Simulation summary

* BiAsO4 [P21/c]: HSE06 hybrid DFT computed energy band gap 4.82 eV
* NaCa4(BO3)3 [Ama2]: HSE06 hybrid DFT computed energy band gap 5.91 eV